Simulation summary

At the r2SCAN meta-GGA level, Mg2Pd4AuBi [R-3m] shows a volume of 17.1 Å³/atom. At the r2SCAN+rVV10 level, Ba2Cu3AgSb4 [P-4m2] shows a volume of 24.1 Å³/atom.